DFT results

HSE06 gives a 2D form of W2Mo3Se10 a calculated largest gap near EF of 1.986 eV and a calculated electronic gap between occupied and empty levels of 1.986 eV.

LDA gives Mg4Rh2Ag3 in P-3m1, no. 164 (remark: doubtful: it includes the strain energy of another functional's geometry) an E_form of -0.3 eV/atom.